Crystal, Space group, Theory, Result
GeInSe, R-3m, r2SCAN+rVV10, bulk elastic modulus 35 GPa
CTaV, P3m1, r²SCAN, shear modulus of elasticity 125 GPa; Young modulus 322 GPa
C3Si2Ti5, R-3m, GGA-PBEsol, shear modulus of elasticity 142 GPa; Young modulus 341 GPa
CoFeP, Pnma, r²SCAN, ΔEf -0.43 eV per atom